cubic tantalum (Ta) [Im3̄m], F atoms dispersed at random in the lattice interstices, 3.0 per 100 lattice sites | GGA-PBEsol | RMS atomic displacement from lattice sites: 0.12 Å | largest eigenvalue of the strain tensor relative to the volume-matched perfect crystal, in any cell, accurate to within 2 points: 0.3 % | mean number of tantalum neighbours around an interstitial: 5.4
otherwise hydrogen-terminated Ge(001) 2x1 surface, reaction Br* + H* → HBr(g) (recombinative desorption) at neighbouring atoms of two dimers in one row (Ge-Br and Sn-H), 2.56 nm² cell | RPBE//r2SCAN+rVV10 (remark: r2SCAN+rVV10 missed its lab check on barriers; the saddle may be that of another motion) | E_act: 1.40 eV | barrier for the back reaction of the adsorbed products: 0.00 eV | energetic span of the reaction path, desorption included (largest rise from any state to a later one): 1.40 eV
monoclinic HfO2 [P21/c], La on Hf's site next to Ta on Hf's site, charge -1, spin 1/2, about C1 symmetry, nucleus: O with 3 Hf at 2.07 to 2.34 Å, 1 Ta at 2.25 Å and 1 O at 2.38 Å, 2.25 Å from the atom with the most spin | PBEsol on HSE06 geometries (remark: the sign means little, as η is near 1) | nuclear quadrupole coupling constant of ¹⁷O: 1.30 MHz
layer of Ir adatoms on the Ir(100) surface, 1.19 nm² cell | optB88-vdW//rev-vdW-DF2 (remark: not checked against measurements) | E_f per adsorbate at 0.8 nm⁻² (average, referenced to bulk Ir): 0.74 eV | E_f per adsorbate at 13.4 nm⁻² (average, referenced to bulk Ir): -0.03 eV
extra hydrogen atom in an interstitial position near the boundary between Al₂O₃ (amorphous) and In₂O₃(001) (bixbyite), 0.9 Å into the bixbyite In2O3 from interface 1, bonded to 1 O at charge +1, bonded to 1 Al + 1 In at charge -1, Fermi level at the VBM of bixbyite In2O3, against H2 molecules | r²SCAN (remark: one site in one model; not checked against measurements) | defect formation energy E_f for q = 0: 2.51 eV | defect formation energy E_f for q = -1: 3.76 eV
OH-terminated amorphous Al₂O₃ (7.2 OH nm⁻²), C atom (in a molecule with no bond to the surface; bonded to H, 2 C and Mo; one of 12 alike) of intact adsorbed Mo(C6H6)2, coverage 0.90 per nm² | r2SCAN+rVV10 (remark: one small patch, and a learned potential made the glass; the surface is metastable, as it has a lower form) | bonded C–H distance: 1.08 Å | C–C bond length: 1.42 Å | bonded C–Mo distance: 2.26 Å | z − z(top heavy atom of the adsorbate-free surface): 0.3 Å
the transition state of the gas-phase abstraction Ga(CH3)3 + O → Ga(CH2)(CH3)2 + OH, triplet path | ωB97X-D3(BJ) | r_C–H (breaking bond): 1.30 Å | breaking-bond C-H MBO: 0.53 | forming O–H bond length: 1.19 Å | Mayer bond order of the developing oxygen–hydrogen bond: 0.46
HF/H₃O⁺-mediated cleavage of the Sn–N bond in aqueous solution (oxidised tin nitride surface modelled as a SnF₃-NHSn(OH)₃ cluster), 3 further explicit waters, etchant at 1 mol/L, its parts already together, a path on which the metal first binds the new group | LC-ωPBE-D3(BJ)/SMD//B3LYP-D4 (remark: this method missed its lab check; the metal has fewer neighbors than in many solids, so may react far more easily than its film; the metal may hold too few waters; ωB97M-V's barriers on metals are below measured ones; forms with a further bridge, which can be much lower, were left out) | Gibbs free energy barrier at 25 °C (largest rise from the reactants or any preceding minimum): 97.7 kJ mol⁻¹ | per-bond log10 TST rate (rate in s⁻¹) for 1 M preassociated etchant at T = 25 °C: -4.3
In-Ga-O in the amorphous phase (In:Ga at. ratio 3:1), O atom (bonded to 3 In at 2.11 to 2.17 Å), defect-free, quenched sample 6 | HSE06 on r2SCAN geometries (remark: such values missed their lab check; a learned potential made the glass) | ¹⁷O quadrupolar coupling constant C_Q: 4.72 MHz
AlN(0001) surface with three F atoms per four surface Al atoms, C atom (bonded to 3 H and C; C-C 1.48 Å) of intact adsorbed acetylacetone (enol), coverage 1.00 per nm² | PBEsol ΔSCF on r2SCAN+rVV10 geometries (remark: not checked against measurements; the slab has an unscreened polarization field; a bond of the surface opens) | ΔE_B(C 1s) relative to C bound to 3 H and C (non-H neighbor at 1.49 Å) in the free Hacac molecule: 0.05 eV
Si₂H₆* → 2 SiH₃* on Si-terminated tetragonal MoSi₂(112) with 19.4 Mo/nm² preadsorbed, 1.24 nm² cell | rev-vdW-DF2 (remark: this method missed its lab check on clean surfaces' barriers; the surface itself rearranges; the layer rearranges into a lower form than its reference; an adsorbed state may be short-lived; it may split as it lands; the path may rise further; only an estimate, as no saddle converged; further bonds break past the saddle) | E_a from the adsorbed reactant: 0.19 eV
manganese at a Σ5 (001) twist boundary in body-centered cubic molybdenum, substituting for Mo, 2.01 solute atoms per nm² | r2SCAN + Landauer transport (remark: this method missed its lab check on pure metals' clean boundaries; what a magnetic solute adds depends strongly on the functional; the functionals differ on the solute's moment; may not be converged) | segregation-induced change in GB specific resistance: 0.030 fΩ m² | RA: 1.15 fΩ m² | average electron reflection coefficient: 58.7 % | Landauer conductance per unit area: 0.5103 ×10¹⁵ S/m²
α-cristobalite SiO₂(101) slab with a surface F density of 4.9 atoms/nm², N atom (bonded to 2 C and Hf, and to Si of the surface) of intact adsorbed Hf(NEtMe)4, coverage 0.61 per nm² | PBEsol ΔSCF on r2SCAN+rVV10 geometries (remark: its lab check passed, but had no case like this) | N 1s core ionization energy (relative to the vacuum level of the surface with no adsorbate, calibrated using one experimental peak): 405.10 eV
InGaZnO₄ quenched into the amorphous state at 3 K ps⁻¹, In atom (bonded to 5 O; to 6 O without the defect; 3.98 Å from the defect) at an O vacancy with one H 4.4 Å away (charge +1; as H on metal; the missing O was bonded to 2 Ga and 1 Zn; the metals nearest to the vacant site are Ga at 1.8 Å, Ga at 2.0 Å, Zn at 2.7 Å, Zn at 2.9 Å and Zn at 3.2 Å) | LAK on r2SCAN geometries (remark: such values missed their lab check, which had only other elements; a learned potential made the glass) | ¹¹⁵In NMR quadrupolar coupling parameter C_Q: -409 MHz
the aqueous cleavage of the Si-N bond of SiF3-NHBH2 (a cluster model of SiBN) by water, 3 further explicit waters, in pure water, associative path | ωB97M-V/SMD//B3LYP-D4 (remark: this method missed its lab check; no saddle was found, so a constrained structure stands in for it) | electronic energy change from the separated reactants to the first transition state (forming the Si-O bond): -24.7 kJ mol⁻¹
RuCl₂(CO)₃* → RuCl(CO)₃* + Cl* on Ru/Si-terminated CsCl-type RuSi(110) with 4.1 I/nm² preadsorbed, 0.97 nm² cell | r2SCAN+rVV10//rev-vdW-DF2 (remark: the same calculation in rev-vdW-DF2 missed its lab check on clean surfaces' barriers; any barrier to entering the layer is left out) | apparent activation energy relative to the gas-phase reactant: -1.07 eV
argutite (germanium dioxide), N_{O}–As_{Ge} center, charge +1, spin 1/2, about Cs symmetry, nucleus: O with 1 As at 1.86 Å and 2 Ge at 1.93 Å, 2.63 Å from the atom with the most spin, mean of 2 alike | PBEsol on HSE06 geometries | isotropic hyperfine interaction with the oxygen-17 nucleus: -4.62 MHz | anisotropic ¹⁷O hyperfine coupling constant b (A∥ = a + 2b): -6.06 MHz | nuclear quadrupole coupling constant of ¹⁷O: 7.96 MHz | Voronoi spin population of the atom: 0.034 electrons
cubic rhodium (Rh) [Fm3̄m], random distribution of W on the Rh sublattice, 2.9 per 100 lattice sites | LDA on PBEsol geometries | g(E_F), electronic density of states per atom at the Fermi level: 1.2 states/(eV atom)
Hf(CH3O)(MeCp)2(CH3) adsorbed on Hf/N-terminated HfN(100) | detailed balance with unit sticking on r2SCAN+rVV10//rev-vdW-DF2 (remark: the same calculation in rev-vdW-DF2 missed its lab check on binding energies) | log10(k_des/s⁻¹) at 200 °C: -10.6 | log10(k_des/s⁻¹) at 300 °C: -5.4 | log10(k_des/s⁻¹) at 400 °C: -1.7
C-type yttrium oxide, Al_{Y}–Al_{Y} center, charge 0, C1 symmetry, atom: the defect's Al with the longer distance to its nearest O, with 5 O as neighbours | r²SCAN (remark: the structure may be metastable in r2SCAN) | on-site force constant along the stiffest axis (all other atoms fixed): 18.8 eV/Å² | second-largest eigenvalue of the single-atom Hessian (all other atoms frozen): 15.8 eV/Å² | lowest eigenvalue of the single-atom Hessian (all other atoms frozen): 9.57 eV/Å²
rutile tin dioxide [P4₂/mnm], point defect Ag_{Sn}, net spin 2 μB at charge -1 and 1 μB at charge -2 | DD-r2SCAN (remark: such barriers missed their lab check, and real ones can be far lower) | height of the crossing point above the initial-state minimum in the configuration coordinate diagram, electron capture at q = -1: 0.01 eV | Marcus barrier for electron capture in charge state -1: 0.01 eV | classical h⁺ capture barrier (CCD curve crossing, q_initial = -2): 2.04 eV | activation barrier for capture of a hole at charge -2, Marcus model: 1.53 eV
reaction Ru(tmm)(CO)3(g) + 11 H2O(g) → Ru(s) + 7 CO2(g) + 14 H2(g), tmm: trimethylenemethane | r2SCAN+rVV10//rev-vdW-DF2 (remark: this method missed its lab check, putting depositions too far uphill) | ΔE_rxn (electronic): 4.73 eV | Gibbs free energy of reaction at 200 °C and 1 bar partial pressure of each gas: -2.12 eV | Gibbs free energy of reaction at 300 °C and 1 bar partial pressure of each gas: -3.04 eV | Gibbs free energy of reaction at 400 °C and 1 bar partial pressure of each gas: -4.00 eV
clean W(110), Cl atom (bonded to Si; one of 2 alike) of intact adsorbed Si2Cl6, coverage 0.88 per nm² | r2SCAN ΔSCF on r2SCAN+rVV10 geometries (remark: not checked against measurements; at best metastable, as a reacted form is lower) | Cl 2p3/2 BE shift, initial-state part (adsorbate-free surface WF added, reference: Cl bonded to Si in gas-phase Si₂Cl₆): 1.22 eV
the reaction CH3NCH2* → CH3NCH* + H* on Al/Cu-terminated θ-CuAl2(101) | harmonic transition-state theory on optB88-vdW//rev-vdW-DF2 (remark: the same calculation in rev-vdW-DF2 missed its lab check on barriers) | log10 of the forward rate coefficient in s⁻¹ at 200 °C: 3.3 | log10 of the forward rate coefficient in s⁻¹ at 300 °C: 5.2 | log10 of the forward rate coefficient in s⁻¹ at 400 °C: 6.6 | base-10 logarithm of the per-site reverse rate constant in s⁻¹ at 300 °C and unit coverages: 6.4 | log10 of the reaction probability per incident gas molecule at 300 °C: 0.0
amorphous In-Ga-Zn-O (In:Ga:Zn = 1:3:6), Zn atom (bonded to 5 O; 3.64 Å from the defect) at an O vacancy (charge 0; the missing O was bonded to 1 Ga and 3 Zn; nearest metals Zn at 1.7 Å, Zn at 1.7 Å, Zn at 1.9 Å, Ga at 2.1 Å and Ga at 3.3 Å) | r²SCAN (remark: not checked against measurements; a learned potential made the glass; with the core hole its sign may differ) | Zn 1s binding energy shift without final-state effects, relative to the Zn average in the defect-free film: 0.76 eV | Zn 1s binding energy shift in the initial-state approximation, relative to the same atom without the defect: 0.49 eV
ruthenium replacing one tantalum atom 0.9 Å below the nitrogen-terminated (101̄1) face of ε-phase TaN | BEEF-vdW on rescaled rev-vdW-DF2 geometries (remark: the same calculation in rev-vdW-DF2 missed its lab check on pure metals) | substitution energy E_sub (Ru on the Ta site, elemental solid reference states): 1.96 eV | ΔE_seg (this site minus the equivalent site at 3.3 Å depth): -0.92 eV
wurtzite beryllium oxide [P6₃mc], point defect Gd_{Be} | DD-RSH-CAM | nearest-neighbour Gd–O distance, charge state -2: 2.13 Å | Gd dopant offset from the lattice site at q = -2: 0.42 Å | nearest-neighbour Gd–O distance, charge state -3: 2.14 Å | Gd dopant offset from the lattice site at q = -3: 0.41 Å | nearest-neighbour Gd–O distance, charge state -5: 2.13 Å | Gd dopant offset from the lattice site at q = -5: 0.30 Å
amorphous In-Ga-Zn-O (In:Ga:Zn = 5:1:3), Zn atom (bonded to 4 O; 3.93 Å from the defect) at an O vacancy holding one H (charge -1; as H on metal; the missing O was bonded to 2 In and 2 Zn; nearest metals In at 1.6 Å, In at 2.0 Å, Zn at 2.1 Å, Zn at 3.2 Å and Zn at 3.5 Å) | LAK on r2SCAN geometries (remark: such values missed their lab check; a learned potential made the glass; metals trap two of the electrons, and in HSE06 such forms are almost never as stable as charge +1) | ⁶⁷Zn C_Q: 28.2 MHz
Pt on Si's site near the interface of SiO2 on Si(001) (model 3), 3.4 Å into the Si from interface 1 | TASK (remark: one site in one model) | trap energy E_T − E_V for the 0/-1 transition, referenced to the Si valence band: 0.66 eV
gallium nitride (GaN), Mn_{Ga}–Ge_{Ga} center, charge 0, spin 5/2, about C1 symmetry, nucleus: Ga with 4 N at 1.91 to 1.96 Å, 3.18 Å from the atom with the most spin, the higher in isotropic coupling's size of 2 such | HSE06 | ⁶⁹Ga quadrupolar coupling constant C_Q: -9.47 MHz | η: 0.20 | Voronoi spin population of the atom: 0.007 electrons | site-projected net spin of s character (PAW sphere): 0.002 electrons | p-orbital spin population in the atom's PAW sphere: 0.002 electrons | d-orbital spin population in the atom's PAW sphere: 0.002 electrons
In-Ga-O in the amorphous phase (In:Ga at. ratio 1:5), O atom (bonded to 3 Ga; 2.53 Å from the defect) at an O vacancy holding one H (charge -1; as H on metal; the missing O was bonded to 3 Ga; nearest metals Ga at 1.4 Å, Ga at 1.9 Å, Ga at 2.0 Å, Ga at 3.2 Å and Ga at 3.5 Å) | HSE06 on r2SCAN geometries (remark: such values missed their lab check; a learned potential made the glass; metals trap two of the electrons, and in HSE06 such forms are almost never as stable as charge +1) | ¹⁷O quadrupolar coupling constant C_Q: 3.68 MHz
N(CH₃)₂(a) → CH₃NCH₂(a) + H(a) on the Al-terminated (101̄1) face of Ni₂Al₃ | rev-vdW-DF2 (remark: the barrier may be too low, as DFT didn't follow the whole path) | carbon-hydrogen distance in the activated complex (bond being broken): 2.08 Å | imaginary frequency of the transition state (magnitude, rigid slab): 73 cm^-1 | q_ads(TS), net Bader charge: -0.93 e | ZPE correction to E_a,fwd: -0.15 eV